First-principles data

clean C54-TiSi2(001), surface Ti atom (bonded to 8 Si, and to Cl of the adsorbate; 0.1 Å above the adsorbate-free surface's top heavy atom; one of 3 alike) beside reacted GaCl3 (split into Ga (on Si) and 3 × Cl (on Ti)), adsorbate coverage of 0.64 per nm²; r²SCAN+rVV10 (remark: the thin slab distorts; the surface is metastable, as it has a lower form; other products may be lower); shortest Ti–Si bond: 2.61 Å; maximum Ti–Si bond length: 2.96 Å; length of the Ti-Cl bond to the adsorbed species: 2.32 Å